DFT results

amorphous In-Ga-O with In:Ga = 1:1, Ga atom (bonded to 5 O at 1.83 to 2.13 Å), quenched structure 6, no defects by LAK on r2SCAN geometries (remark: such values missed their lab check; a learned potential made the glass) -> ⁷¹Ga quadrupolar coupling constant C_Q -13.4 MHz
AlN(10-10), with one NH2 on each top Al and one H on each top N, band of the bend of NH bonded to Al and Hf (mixed with the Hf-N stretch of NH bonded to Al and Hf; the higher in wavenumber of 2 such; one mode per cell) at the reacting site after the step N-H* + HfCl4 → N-HfCl3* + HCl, 0.9 nm² cell by DFT (PBEsol) (remark: not checked against measurements; the product may have lower forms; rough, from few k-points) -> I_IR per cell (in-plane, x + y) 250 km/mol
zircon (O4SiZr), La-F pair (La(Zr)–F(O)), charge +1, spin 1/2, about C1 symmetry, nucleus: F with 1 Si at 1.65 Å, 1 La at 2.41 Å and 1 Zr at 2.48 Å, part of the defect, 5.44 Å from the atom with the most spin by PBEsol on HSE06 geometries (remark: the defect's images may have set the spin's place; in a test radical the isotropic part was over 25% off the all-electron value) -> isotropic ¹⁹F hyperfine coupling constant -0.23 MHz, anisotropic hf coupling A_aniso of ¹⁹F (A∥ = A_iso + 2A_aniso) 0.37 MHz
amorphous SiO2 (OSiMe3: 2.1 nm⁻², OH: 2.1 nm⁻²), Hf atom (bonded to 4 F, and to 2 O of the surface) of intact adsorbed HfF4, coverage 0.69 × 10¹⁴ cm⁻² by HSE06 ΔSCF on r2SCAN+rVV10 geometries (remark: not checked against measurements; one small patch, and a learned potential made the glass; the surface is metastable, as it has a lower form; less sure for a transition metal in a compound) -> ΔE_B(Hf 4f7/2) relative to Hf bound to 4 F in HfF4(g) -2.70 eV